Calculated properties

[PBEsol] Cl6 Cs1 V1 in C2/m, (010) facet, 6.9 Å thick layer: E_vac − E_CBM = 6.07 eV